Computed values

According to r2SCAN+rVV10, a Cl atom (bonded to Hf; one of 2 alike) of intact adsorbed HfCl4 on GaN(10-10), with one NH2 on each top Ga and one H on each top N (coverage 1.01 per nm²) has a Cl–Hf bond length of 2.36 angstrom and a perpendicular height above the outermost heavy atom of the adsorbate-free substrate of 3.3 angstrom.